Simulation summary

We ran PBEsol on CaSn2Se3 (Immm) (+2.25% shear strain between [001] and [010]) (remark: doubtful) and found that its εs is 96.